{"compound": "Ni3Al2", "space_group": "P4/mmm", "method": "r2SCAN meta-GGA", "lightness (L*)": 75, "CIE 1976 a* coordinate": 3, "b* coordinate in CIELAB colour space": 5, "chroma (C*ab)": 6}